clean rutile SnO₂(110), Mo atom (in F5Mo; bonded to 5 F, and to O of the surface) of reacted MoF6 (split into F5Mo (on O and Sn) and F (on Sn)), coverage 0.78 per nm²
functional: HSE06 ΔSCF on r²SCAN+rVV10 geometries
remark: not checked against measurements; other products may be lower; less sure, as electrons probably drifted into a level that the hole pulls down; less sure for a transition metal in a compound
Mo 3d5/2 chemical shift referenced to the molybdenum atom bonded to 6 F in the free MoF₆ molecule: -2.92 eV

uncovered (110) face of molybdenum, surface Mo atom (bonded to 10 Mo, and to 2 C and Ru of the adsorbate; 0.1 Å above the adsorbate-free surface's top heavy atom) beside intact adsorbed (benzene)(1,3-cyclohexadiene)ruthenium, coverage 0.89 per nm²
functional: r²SCAN ΔSCF on r²SCAN+rVV10 geometries
remark: its lab check passed, but had no case like this; partly dissociated, with a bond stretched by over 18%
binding energy offset of the molybdenum 3d5/2 photoemission peak from the substrate's own peak: -0.10 eV
initial-state Mo 3d5/2 chemical shift referenced to the substrate signal: 0.00 eV
relaxation contribution to the Mo 3d5/2 chemical shift with respect to the substrate peak: -0.10 eV

OH-covered β-Ga₂O₃(010) (terminal hydroxyl density 5.8 nm⁻², bridging hydroxyl density 5.8 nm⁻²), Mo atom (in F6Mo; bonded to 6 F, and to O of the surface) of reacted MoF6 (split into F5MoO (with O from the slab, on Ga) and F (on Ga)), coverage 0.73 per nm²
functional: r²SCAN ΔSCF on r²SCAN+rVV10 geometries
remark: not checked against measurements; other products may be lower; less sure, as electrons probably drifted into a level that the hole pulls down; less sure for a transition metal in a compound
Mo 3d5/2 chemical shift referenced to the molybdenum atom bonded to 6 F in the free MoF₆ molecule: -4.27 eV
final-state contribution to the Mo 3d5/2 core-level shift relative to Mo bonded to 6 F in gas-phase MoF₆: -1.48 eV

SiO₂(101) (α-cristobalite, single SiOH: 4.9 nm⁻²), Mo atom (in a molecule with no bond to the surface; bonded to 4 N) of intact adsorbed Mo(NtBu)2(NMe2)2, coverage 0.61 per nm²
functional: PBEsol ΔSCF on r²SCAN+rVV10 geometries
remark: not checked against measurements; less sure for a transition metal in a compound
core-level Mo 3d5/2 binding-energy shift (relative to Mo bonded to 4 N in gaseous Mo(NtBu)2(NMe2)2): 0.85 eV

Si(100)-(2×1), with one OH and one H on each dimer, and every OH on the same side of the row, Mo atom (in C12H31MoN4; bonded to 4 N, and to O of the surface) of reacted Mo(NtBu)2(NMe2)2 (turned into C12H31MoN4 (with H from the slab, on O)), coverage 0.42 per nm²
functional: r²SCAN ΔSCF on r²SCAN+rVV10 geometries
remark: not checked against measurements; the surface is metastable, as it has a lower form; other products may be lower; less sure, as electrons probably drifted into a level that the hole pulls down; less sure for a transition metal in a compound
core-level Mo 3d5/2 binding-energy shift (relative to Mo bonded to 4 N in gaseous Mo(NtBu)2(NMe2)2): -0.15 eV
final-state (screening) part of the Mo 3d5/2 shift (relative to Mo bonded to 4 N in gaseous Mo(NtBu)2(NMe2)2): -1.13 eV

amine-functionalized monoclinic HfO₂(001) bearing 3.8 bridging NH₂ and 3.8 bridging OH groups per square nanometer, Mo atom (in F5Mo; bonded to 5 F, and to O of the surface) of reacted MoF6 (split into F5Mo (on O) and F (on Hf)), coverage 0.95 per nm²
functional: HSE06 ΔSCF on r²SCAN+rVV10 geometries
remark: not checked against measurements; the surface is metastable, as it has a lower form; other products may be lower; less sure, as electrons probably drifted into a level that the hole pulls down; less sure for a transition metal in a compound
Mo 3d5/2 chemical shift referenced to the molybdenum atom bonded to 6 F in the free MoF₆ molecule: -5.17 eV

gaseous dichlorodioxomolybdenum (MoO2Cl2), Mo atom (bonded to 2 O and 2 Cl), isolated molecule
functional: all-electron r²SCAN ΔSCF on r²SCAN+rVV10 geometries
remark: its lab check passed, but lacked some of these elements; less sure for a transition metal in a compound
core-level Mo 3d5/2 binding-energy shift relative to Mo bonded to 6 C in gaseous hexacarbonylmolybdenum: 4.74 eV

hydroxylated monoclinic ZrO₂(1̄11) surface (4.5 bridging OH/nm²), Mo atom (bonded to O and 4 Cl, and to 2 O of the surface) of intact adsorbed MoOCl4, coverage 0.75 per nm²
functional: r²SCAN ΔSCF on r²SCAN+rVV10 geometries
remark: not checked against measurements; a bond of the surface opens; less sure, as electrons probably drifted into a level that the hole pulls down; less sure for a transition metal in a compound
Mo 3d5/2 core-level shift relative to Mo bonded to O and 4 Cl in gas-phase MoOCl₄: -2.54 eV
final-state effect on the Mo 3d5/2 BE shift, referenced to Mo bonded to O and 4 Cl in the gas-phase MoOCl₄ molecule: -1.58 eV

amorphous InGaZnO4 with 6.9 OH per nm², Mo atom (in a molecule with no bond to the surface; bonded to 6 C) of intact adsorbed Mo(CO)6, coverage 0.86 per nm²
functional: PBEsol ΔSCF on r²SCAN+rVV10 geometries
remark: not checked against measurements; one small patch, and a learned potential made the glass; the surface is metastable, as it has a lower form; less sure for a transition metal in a compound
core-level Mo 3d5/2 binding-energy shift relative to Mo bonded to 6 C in gaseous hexacarbonylmolybdenum: -1.23 eV

fluorine-terminated anatase TiO₂(101) (5.2 terminal F/nm², 5.2 bridging F/nm²), Mo atom (in Cl2MoO2; bonded to 2 O and 2 Cl, and to 2 F of the surface) of reacted MoO2Cl2 (turned into Cl2FMoO2 (with F from the slab, on F and Ti)), coverage 0.86 per nm²
functional: HSE06 ΔSCF on r²SCAN+rVV10 geometries
remark: not checked against measurements; other products may be lower; less sure, as electrons probably drifted into a level that the hole pulls down; less sure for a transition metal in a compound
ΔBE(Mo 3d5/2) vs. Mo bonded to 2 O and 2 Cl in MoO₂Cl₂(g): 0.59 eV

bare Ta(110), Mo atom (bonded to 5 Cl, and to 4 Ta of the surface) of intact adsorbed MoCl5, coverage 0.81 per nm²
functional: RPBE ΔSCF on r²SCAN+rVV10 geometries
remark: not checked against measurements; at best metastable, as a reacted form is lower; less sure for a transition metal in a compound
Mo 3d5/2 core-level shift vs. Mo bonded to 6 C in gaseous molybdenum hexacarbonyl (adsorbate-free surface work function added): -2.40 eV